Calculations on a neutral germanium vacancy defect (site 4 of 4) in Ge4SnC3 (P3m1, #156) (32-atom cell, from the pure elements) with SevenNet-0 (machine-learned potential) yield a defect formation energy of 0.35 eV.